At the scalar-relativistic r²SCAN level, an isolated B⁰–Re⁰ atom pair (lowest-lying state found, central collision (b = 0), energy in the centre-of-mass frame) (remark: not checked against measurements; lacks spin-orbit coupling, which matters here) shows a minimum internuclear distance at a collision energy of 1 eV of 1.400 angstrom, a minimum internuclear distance at a collision energy of 3 eV of 1.345 angstrom, a minimum internuclear distance at a collision energy of 10 eV of 1.221 angstrom, a minimum internuclear distance at a collision energy of 30 eV of 1.048 angstrom, a minimum internuclear distance at a collision energy of 100 eV of 0.820 angstrom and a minimum internuclear distance at a collision energy of 300 eV of 0.615 angstrom.
At the ωB97M-V//ωB97X-D3(BJ) level, the gas-phase dissociative electron attachment e⁻ + AlI → Al + I⁻ (remark: not checked against measurements) shows a thermochemical threshold Eth(0 K) of 0.77 eV.
At the PBEsol on HSE06 geometries level, a hydrogen–hydrogen defect pair (H_i–H_i) in monoclinic HfO2 (charge +1, spin 1/2, about C1 symmetry, nucleus: Hf with 7 O at 2.05 to 2.24 Å, 3.33 Å from the atom with the most spin) (remark: hardly checked against measurements for such a metal; this charge is never the stable one; the orbital term is left out, and may be large; the isotropic part lacks core polarization) shows a ¹⁷⁷Hf Fermi contact hyperfine interaction of 14.7 MHz and a dipolar ¹⁷⁷Hf hyperfine coupling constant T (A∥ = a_iso + 2T) of -1.03 MHz.
According to TASK on r²SCAN geometries, the three-layer twin on (111) in CdS [F-43m] (two interfaces together, periodic repeat of 51 Å) (remark: not checked against measurements; a shift away from the gap comes only from the repetition) has a theoretical band gap reduction of -0.005 eV, a ΔE_VBM (E_VBM minus that of the perfect crystal) of 0.007 eV and a conduction band offset relative to the perfect crystal (positive upward) of 0.012 eV.
According to r²SCAN+rVV10, adsorbed Si2Cl6 on a bare α-Al2O3 (0001) surface (molecularly adsorbed at 0.73 per nm²) (remark: not checked against measurements; at best metastable, as a reacted form is lower in r2SCAN+rVV10) has an adsorption energy (negative if bound) of -1.01 eV.
According to HSE06, lanthanum on the yttrium site in cubic Y2O3 (Wyckoff 8a site, 6-fold coordinated by O, mean neighbour distance 2.28 Å) (remark: the carriers may be the host's own; a charge may not be stable) has a ZPL energy for hole capture by the -1 charge state of 5.33 eV, a lattice reorganization energy λ (h⁺ capture, initial q = -1) of 1.22 eV, an average phonon energy ⟨ħω⟩ for hole trapping at a defect of charge -1 of 51 meV, a lower limit on the Huang–Rhys factor for hole capture by a center of charge -1 of 24.2, a classical barrier for nonradiative hole capture in charge state -1 of 3.46 eV and a luminescence band maximum for radiative capture of a hole by the defect with charge -1 of 4.11 eV.
At the r²SCAN+rVV10 level, polar orthorhombic (Pca21) HfO2 with Al on 12.5% of the cation sites and compensating vacancies on 3.12% of the O sites, with the dopants filling adjacent cation planes in turn, normal to the polar phase's a axis (stress-free, Hf28Al4O62 cell) (remark: not checked against measurements; uncertain, as one strain is very soft) shows a bulk modulus (Voigt–Reuss–Hill average) of 180 GPa and a VRH shear modulus of 90 GPa.
According to r²SCAN-D4//ωB97X-D3(BJ), gaseous RuH(PF3)⁻ (triplet, anion of: hydrido(trifluorophosphine)ruthenium) (remark: the singlet is spin-contaminated, so the true gap is probably about twice this; an electronic state is unsure) has a triplet-to-singlet electronic energy change of 0.35 eV.